First-principles data

Formula; Symmetry; Case; Functional; Result
monoclinic ZrO2; P21/c; +2% uniaxial strain along [001]; LDA; "energy difference ΔE with respect to the unstrained lattice 2.152 meV atom⁻¹; uniaxial stress σ (positive in tension) 3.570 GPa"
PtPdSi2; Cc; +2% biaxial strain in the (010) plane; PBE; "longest Si bond length in the first coordination shell 2.959 angstrom; strain perpendicular to the (010) plane -1.839 %"